Simulation summary

[HSEsol] InAl3As3P (Pm, monoclinic): calculated bandgap energy = 1.70 eV
[r2SCAN] CuSbSe (Pmn21, orthorhombic): intrinsic resistivity at 300 K = 47.5 micro-ohm cm